Calculated properties

Within HSE06, Nd2Fe2O3Se2 [I4/mmm] (remark: 4f levels left out) is found to have a calculated least direct gap of 3.00 eV.
Within r2SCAN, the (001) surface of Cs3SrPtBi [Pmn21] (remark: may be polar) is found to have a surface energy of 0.32 J/m².
Within r2SCAN+rVV10, SiS2 [P21/c] is found to have a density of 2.23 g/cm³ and a cohesive energy of 4.41 eV/atom. In the lab, SiS2 (Ibam) shows a cohesive energy of 4.21 eV per atom (heats of formation). In the lab, SiS2 (orthorhombic, Ibam) shows a density of 2.02 g/cm³.
Within r2SCAN, TiGe₃ [C2/c, No. 15] is found to have a volume of 18.7 Å³ per atom.
LaFe₄Al₈ [P1, No. 1] was studied in r2SCAN, where its largest atomic moment equals 2.75 μB, its magnetisation equals 0.49 T, its size of the spin polarisation at Fermi level equals 35 % and its lead of parallel spins over the best other order equals 5 meV per magnetic atom.
Within r2SCAN, Co4B2H [I-42m] is found to have a density of 7.97 g/cm³, an energy above competing phases of 109 meV/atom, a cohesive energy of 4.86 eV/atom and a states at Fermi level of 0.43 per eV per atom.
Within r2SCAN, Mg₂Mn₂GeSi [P4mm, No. 99] is found to have a magnetic moment of 0.00 μB per atom.
Within r2SCAN, CrGe₂O₆ [Fdd2, No. 43] is found to have a density of 5.79 g/cm³, an energy above competing phases of 24 meV/atom and a cohesive energy of 5.06 eV/atom.
PtVO₂ [Cmc2₁, No. 36] was studied in r2SCAN+U, where its volume equals 11.7 Å³ per atom.
Within r2SCAN+rVV10, Cu₃VS₃ [R-3, No. 148] is found to have a density of 5.23 g/cm³, an energy above competing phases of 134 meV/atom, a cohesive energy of 4.32 eV/atom and a states at Fermi level of 0.47 per eV per atom.
BaReO3 [Pm-3m] was studied in HSE06, where its calculated least direct gap equals 2.83 eV, its density equals 9.41 g/cm³ and its energy above competing phases equals 32 meV/atom.
ZrTa₅C₂ [P2₁/m, No. 11] was studied in r2SCAN, where its volume equals 15.5 Å³ per atom.
Within r2SCAN+rVV10, Pd₂SnS₁₂ [P1, No. 1] is found to have a density of 3.37 g/cm³, an energy above competing phases of 49 meV/atom and a cohesive energy of 3.48 eV/atom.
Within r2SCAN+rVV10, CaPb₂SnPo₂Te₂ [Pmmm, No. 47] is found to have a density of 7.56 g/cm³, an energy above competing phases of 27 meV/atom, a cohesive energy of 3.42 eV/atom and a states at Fermi level of 0.00 per eV per atom.
Within r2SCAN, Ba₄O₃ [R-3m, No. 166] is found to have a formation energy of -2.32 eV per atom.
Within r2SCAN, ScGa3O3 [P-31m] is found to have a volume of 15.5 Å³ per atom.
Na₂BaTc₂O₃(PO₄)₂ [R32, No. 155] was studied in HSE06, where its magnetic moment equals 0.00 μB per atom.
NpPd2Sb [P63/mcm] was studied in r2SCAN+rVV10, where its volume equals 20.5 Å³ per atom.
Within r2SCAN, Bi2MnHfS6 [C2/m] is found to have a calculated least direct gap of 1.25 eV.
Within r2SCAN, Ca₂Mn₂C₃ [C2/m, No. 12] is found to have a bulk modulus of 101 GPa.
Within r2SCAN, Co₂NiPd [P4/mmm, No. 123] is found to have a volume of 11.9 Å³ per atom.
Within r2SCAN+rVV10, MgPdBi₂ [I4/mmm, No. 139] is found to have a density of 9.55 g/cm³, an energy above competing phases of 123 meV/atom, a cohesive energy of 3.08 eV/atom and a states at Fermi level of 0.40 per eV per atom.
ZrTiMn₂Ge₂ [P-62m, No. 189] was studied in r2SCAN, where its volume equals 16.2 Å³ per atom.
Ca4Nd4Cu3Al2O16 [I4/mmm] was studied in r2SCAN linear response (remark: above the gap, and may be far too high), where its magnon bandwidth by linear response equals 604 meV.